Calculated properties

a-Al2O3 with F (reconstructed), one impact of a neutral 50 eV Ar atom, incidence 0° from the normal, target 0.1 Å from the outermost atom, F, straight path 0.07 Å from F elevated 1.3 Å above the top and 0.98 Å from Al at the top, T_slab = 0 K, at the projectile's maximum-force instant | r²SCAN molecular dynamics (remark: one trajectory, not a mean; a learned potential made the glass) | force on the projectile 48.0 eV/Å | distance from the projectile to the nearest F atom 1.30 Å | depth of the projectile (below the host's highest atom, negative above it) -2.32 Å | kinetic energy of the projectile 20.84 eV